amorphous In-Ga-Zn oxide (In:Ga:Zn = 3:1:2), O atom (bonded to 2 In and 2 Zn; 2.71 Å from the defect) at an O vacancy holding one H (charge +1; as H on metal; the missing O was bonded to 2 In, 1 Ga and 1 Zn; nearest metals Zn at 1.8 Å, In at 2.0 Å, In at 2.1 Å, Ga at 2.8 Å and Ga at 3.5 Å)
functional: LAK on r2SCAN geometries
remark: such values missed their lab check; a learned potential made the glass
¹⁷O NMR quadrupolar coupling parameter C_Q: 1.85 MHz

amorphous In-Ga-Zn oxide (In:Ga:Zn = 2:1:1), O atom (bonded to 4 In at 2.15 to 2.45 Å), defect-free, quenched sample 4
functional: LAK on r2SCAN geometries
remark: such values missed their lab check; a learned potential made the glass
¹⁷O NMR quadrupolar coupling parameter C_Q: 2.49 MHz

a-InGaO (In:Ga = 3:1), O atom (neighbours Ga at 1.83 Å (which has 4 O), Ga at 1.87 Å (4 O), In at 2.27 Å (6 O); 2.13 Å from the defect) at an O vacancy (charge +2; the missing O was bonded to 1 In and 2 Ga; nearest metals Ga at 2.0 Å, Ga at 2.1 Å, In at 2.2 Å, Ga at 3.2 Å and In at 3.2 Å)
functional: LAK on r2SCAN geometries
remark: such values missed their lab check; a learned potential made the glass
¹⁷O NMR quadrupolar coupling parameter C_Q: 4.91 MHz
asymmetry ηQ of the quadrupole coupling tensor: 0.43

a-InGaO (In:Ga = 1:5), O atom (bonded to 3 Ga; 2.42 Å from the defect) at interstitial H (charge -1; as H on metal; nearest metals Ga at 1.7 Å, Ga at 1.8 Å, Ga at 2.3 Å, Ga at 2.8 Å and In at 3.3 Å)
functional: HSE06 on r2SCAN geometries
remark: such values missed their lab check; a learned potential made the glass; usually not the lowest form at this charge
¹⁷O NMR quadrupolar coupling parameter C_Q: 5.47 MHz

a-In–Ga–Zn–O with cation ratio In:Ga:Zn = 1:4:1, O atom (bonded to 2 Ga and 2 Zn at 1.89 to 2.33 Å), undefected host, quenched structure no. 2
functional: r2SCAN with semicore states
remark: such values missed their lab check; a learned potential made the glass
¹⁷O NMR quadrupolar coupling parameter C_Q: -3.66 MHz

low-density a-InGaZnO4 (ρ = 5.24 g/cm³), O atom (bonded to 2 Ga and 1 Zn at 1.81 to 1.99 Å), undefected host, quenched structure no. 4
functional: r2SCAN with semicore states
remark: such values missed their lab check; a learned potential made the glass
¹⁷O NMR quadrupolar coupling parameter C_Q: 5.01 MHz

a-In–Ga–Zn–O with cation ratio In:Ga:Zn = 1:3:6, O atom (bonded to 1 In, 1 Ga and 1 Zn at 1.80 to 2.14 Å), undefected host, quenched structure no. 2
functional: LAK on r2SCAN geometries
remark: such values missed their lab check; a learned potential made the glass
¹⁷O NMR quadrupolar coupling parameter C_Q: 5.01 MHz

a-In–Ga–Zn–O with cation ratio In:Ga:Zn = 3:1:1, O atom (bonded to 4 In; 3.42 Å from the defect) at an O vacancy (charge +2; the missing O was bonded to 4 In; nearest metals In at 2.3 Å, In at 2.4 Å, In at 2.5 Å, In at 2.6 Å and In at 3.6 Å)
functional: LAK on r2SCAN geometries
remark: such values missed their lab check; a learned potential made the glass
¹⁷O NMR quadrupolar coupling parameter C_Q: 2.71 MHz

a-InZnO (In:Zn = 2:1), O atom (bonded to 3 In and 1 Zn at 1.91 to 2.21 Å), undefected host, quenched structure no. 2
functional: r2SCAN with semicore states
remark: such values missed their lab check; a learned potential made the glass
¹⁷O NMR quadrupolar coupling parameter C_Q: 3.31 MHz

a-In–Ga–Zn–O with cation ratio In:Ga:Zn = 2:2:1, O atom (bonded to 3 In and 1 Zn at 2.12 to 2.25 Å), undefected host, quenched structure no. 8
functional: r2SCAN with semicore states
remark: such values missed their lab check; a learned potential made the glass
¹⁷O NMR quadrupolar coupling parameter C_Q: 2.38 MHz

a-InZnO (In:Zn = 1:5), O atom (bonded to 1 In and 3 Zn; 2.73 Å from the defect) at an O vacancy holding two H (charge 0; as two H on metals; the missing O was bonded to 3 In; nearest metals In at 2.0 Å, In at 2.3 Å, In at 2.8 Å, Zn at 3.5 Å and Zn at 3.6 Å)
functional: LAK on r2SCAN geometries
remark: such values missed their lab check; a learned potential made the glass
¹⁷O NMR quadrupolar coupling parameter C_Q: 3.29 MHz

a-In–Ga–Zn–O with cation ratio In:Ga:Zn = 1:1:2, O atom (bonded to 1 In and 3 Zn; 3.50 Å from the defect) at an O vacancy holding one H (charge +1; as H on metal; the missing O was bonded to 1 In, 1 Ga and 2 Zn; nearest metals Zn at 1.6 Å, In at 2.0 Å, Ga at 2.5 Å, Zn at 3.1 Å and Zn at 3.3 Å)
functional: HSE06 on r2SCAN geometries
remark: such values missed their lab check; a learned potential made the glass; includes a lasting rearrangement of the glass
¹⁷O NMR quadrupolar coupling parameter C_Q: -1.48 MHz